formula  space group  system  experimental value  method  bulk modulus [GPa]
Au7Cu  Cmmm  -  -  GGA-PBEsol  171
HfPtCuIn  F-43m  -  -  r²SCAN  165
Rb<sub>2</sub>NbCl<sub>6</sub>  Fm-3m  in the unit cell of Rb<sub>2</sub>NbBr<sub>6</sub>  -  GGA-PBEsol  4
In2Ga2PSb3  R-3m  -  -  GGA-PBEsol  65
LaPtSbO<sub>6</sub>  P-31c  -  -  SevenNet-0 (machine-learned potential)  121
Nb<sub>3</sub>Cr  P6<sub>3</sub>/mmc  -  -  SevenNet-l3i5 (machine-learned potential)  202
Pt3Pd4  R3  on the lattice of Pt3Ni4  -  r²SCAN  484
PdAgCuO<sub>4</sub>  Imma  -  -  MACE-MPA-0 (machine-learned potential)  91
AlSCl  R3m  -  -  LDA  33
Mg<sub>2</sub>HgZn<sub>2</sub>Te<sub>5</sub>  I-4m2  -  -  PET-OMat-S+D3(BJ) (machine-learned potential)  42
SnPdTe<sub>3</sub>Se  P3m1  -  -  GGA-PBEsol  62
Cs<sub>2</sub>TiClBr<sub>5</sub>  I4mm  in the unit cell of Cs<sub>2</sub>HfClBr<sub>5</sub>  -  r²SCAN  9
Co<sub>3</sub>CuInBi  P3m1  -  -  PET-OMat-S (machine-learned potential)  122
Cu2Sc3AlO8  R-3m  -  -  SevenNet-l3i5 (machine-learned potential)  128
Ti<sub>2</sub>TaNbNi<sub>2</sub>Si<sub>10</sub>  I4/mmm  -  -  GGA-PBEsol  144
hafnium(IV) sulfide (HfS<sub>2</sub>)  R-3m  -  HfS2 (P-3m1): bulk modulus = 31.9 GPa  LDA  41
SrHfTeO<sub>6</sub>  P312  -  -  r²SCAN  99
Zr<sub>2</sub>Ir<sub>3</sub>CuSi<sub>4</sub>  P-4m2  -  -  r²SCAN  201
ScTi2Fe3  P4/mmm  -  -  SevenNet-l3i5 (machine-learned potential)  150
PrBiSe3  Cmcm  -  -  PET-OMat-S (machine-learned potential)  58
NaBe<sub>4</sub>As<sub>3</sub>  R-3m  -  -  SevenNet-l3i5 (machine-learned potential)  64
Ta<sub>2</sub>CrMn  Fm-3m  -  -  SevenNet-l3i5 (machine-learned potential)  259
BiTaO4  I41/amd  -  -  GGA-PBEsol  124
MnFe<sub>3</sub>CoNi<sub>3</sub>  Imm2  -  -  MACE-MPA-0 (machine-learned potential)  152